DFT results

At the r2SCAN meta-GGA level, Sr2CoH5 (I4mm) (at the lattice parameters of Sr2IrH5) shows an elastic stiffness c33 of 82.03 GPa, an elastic stiffness c44 of 21.26 GPa, a polycrystalline Poisson's ratio ν (Hill average) of 0.180, a longitudinal sound speed in the polycrystalline material of 4.410 km s⁻¹, a transverse acoustic velocity vT in polycrystalline form of 2.753 km s⁻¹ and a θD^el of 375.5 K.